hexagonal Pd2Ge (P-62m), -2% biaxial strain in the (0001) plane by PET-OMat-S (machine-learned potential) → energy relative to the unstrained cell 1.948 meV/atom, mean in-plane stress, positive in tension -1.127 GPa
cubic Se3 W1 (Pm-3m, #221), biaxially strained by +1.6% in the (001) plane by DFT-PBEsol (remark: doubtful) → energy relative to the unstrained cell 7.026 meV/atom
rhombohedral Cd2 Hg1 S4 Zn1 (R3m, #160), uniaxial ε_[1-100] = +3%, ε⊥ = 0 by PET-OMat-S (machine-learned potential) → energy relative to the unstrained cell 5.561 meV/atom, uniaxial stress, positive in tension 2.342 GPa
NaCaLaF6 (P3), -3% biaxial strain in the (0001) plane by DFT-PBEsol → energy relative to the unstrained cell 9.606 meV/atom, mean in-plane stress, positive in tension -4.002 GPa
monoclinic Al3 As2 Ga1 P1 Sb1 (Pm, #6), biaxially strained by -1% in the (001) plane by DFT-PBEsol → energy relative to the unstrained cell 2.231 meV/atom, mean in-plane stress, positive in tension -1.532 GPa
tetragonal Si2 Sn1 (I-4m2, #119), biaxially strained by -2% in the (001) plane by DFT (LDA) → energy relative to the unstrained cell 7.860 meV/atom, mean in-plane stress, positive in tension -2.685 GPa
tetragonal SrTiO3 (I4/mcm), +3.6% shear strain between [110] and [001] by DFT (LDA) → energy relative to the unstrained cell 5.045 meV/atom, shear stress 4.060 GPa
AgAuS (P21/m), -1% biaxial strain in the (100) plane by r2SCAN+D3(BJ) → energy relative to the unstrained cell 0.972 meV/atom, mean in-plane stress, positive in tension -0.729 GPa